Simulation summary

| compound | symmetry | system | method | remark | result |
|---|---|---|---|---|---|
| NiFe₂Se₄ | - | (001)-oriented film, thickness ≈ 10 Å, Te substituted for the outermost Se | r2SCAN | doubtful | net magnetization 0.65 μB per atom |
| MgAgCuIn | F-43m | - | r2SCAN | - | D(E) averaged from about 0.4 eV below to about 0.4 eV above EF 0.219 states/eV per atom |
| Ba2Se3S | P1 | P substituting for Se (site 2 of 3), 1 in 18 | r2SCAN | - | energy of substitution 1.29 eV |
| CuRhSiS₄ | Imma | - | HSE06 | - | calculated largest energy gap near the Fermi level 1.816 eV; calculated occupied-unoccupied gap 1.816 eV |
| CrIr₇ | Fm-3m | Co substitutional on Cr, 1/4 substitution | PBEsol | doubtful | total magnetic moment per cell 5.18 μB |
| Pd₅Se | C2/m | (010) surface, film thickness 10.8 Å | WC | - | work function φ 5.10 eV |
| LaCu₄Ga₆ | P-6m2 | neutral La-on-Cu antisite defect (8-fold site), 33-atom supercell, referenced to the pure elements | PBEsol | - | formation energy 2.14 eV |
| In₃GaP₃As | P3m1 | - | r2SCAN | - | cell parameter a 4.120 angstrom; c-axis length 13.61 angstrom |